Compound	Symmetry	Functional	Result
PbO (lead monoxide)	Pmn2<sub>1</sub>	r2SCAN+rVV10, an upper bound	polar well depth 3.7 meV/atom; polarization switching barrier 3.7 meV/atom
Ag<sub>2</sub>CdO(CO<sub>3</sub>)	Pmn2<sub>1</sub>	r2SCAN+rVV10, an upper bound	polar well depth 3.9 meV/atom; polarization switching barrier 3.9 meV/atom
PbGe<sub>4</sub>Se<sub>5</sub>	P3m1	vdW-DF3-opt2	polar well depth 7.1 meV/atom
CaCl2	Pca21	r2SCAN, an upper bound	polar well depth -10.2 meV/atom
GeF<sub>2</sub> (germanium difluoride)	Pnma	r2SCAN, an upper bound	polar well depth 0.0 meV/atom; polarization switching barrier 0.0 meV/atom
AgBiSe<sub>2</sub> (silver bismuth selenide)	Fdd2	r2SCAN+D4	polar well depth 5.2 meV/atom
MoO<sub>3</sub>·H<sub>2</sub>O	P2<sub>1</sub>	r2SCAN+rVV10	polar well depth 108.4 meV/atom
Mg<sub>3</sub>MnSe<sub>4</sub>	P-43m	r2SCAN+rVV10	polar well depth 0.0 meV/atom; polarization switching barrier 0.0 meV/atom
NbI2Cl3	C2221	r2SCAN+rVV10, an upper bound	polar well depth 0.0 meV/atom; polarization switching barrier 0.0 meV/atom